DFT results

Calculations on iridium indium arsenide (IrInAs) (F-43m) with PET-MAD-S 1.6 (machine-learned potential) yield a volume of 19.6 Å³ per atom.
With PET-OMat-S (machine-learned potential), we obtain for Ge3Ni3PtSi (Pm) (biaxial ε∥ = -1.2%, (001) plane) a volume of 14.0 Å³ per atom.
With SCAN, we obtain for BGaP2 (P-4m2) (under 20 GPa) a calculated smallest direct gap of 0.718 eV.
Calculations on intermetallic TiTaCo6 (P4/mmm) (shear strain of +1.12% between the [110] and [001] directions) with DFT (PBE) yield a density of states within about 0.2 eV of the Fermi level of 1.147 states/eV per atom, an energy relative to the unstrained cell of 0.775 meV/atom and a shear stress of 1.862 GPa.